formula & system & theory & remark & quadrupole coupling C_Q of ¹⁷O [MHz] \\
\hline
low-density amorphous InGaZnO$_{4}$ (5.24 g/cm³) & O atom (bonded to 2 Ga and 1 Zn; 2.16 Å from the defect) at interstitial H (charge +1; as a hydroxyl; nearest metals Ga at 2.4 Å, Ga at 2.5 Å, Ga at 2.5 Å, Ga at 2.6 Å and Zn at 2.8 Å) & HSE06 on r2SCAN geometries & such values missed their lab check; a learned potential made the glass & 4.89 \\